Compound & Space group & Case & experiment & Method & Theoretical E$_g$ [eV] \\
\hline
Sc$_2$InAlN$_4$ & #156 & - & - & PBE0 & 3.5 \\
Cd4HfSnO8 & P2/m & at 5 GPa & - & DFT-PBE & 1.0 \\
Ti$_3$Ta$_2$Pt$_4$Cu & #99 & - & - & DFT (LDA) & 0.0 \\
In2Ga & Cmcm & - & - & DFT (LDA) & 0.0 \\
CdO & P3121 & on the lattice of HgO & CdO (Fm-3m): optical gap 2.3 eV (undoped) & r²SCAN+rVV10 & 0.0 \\
2H-AlP & - & - & AlP (F-43m): band gap 2.45 eV (300 K, indirect) & GW (G0W0 from PBE) & 2.8 \\
Pb$_3$Ga$_8$ & #71 & - & - & rev-vdW-DF2 & 0.0 \\
BaSrZr2O6 & P4/mmm & +1% biaxial strain in the (001) plane & - & DFT-PBEsol & 3.1 \\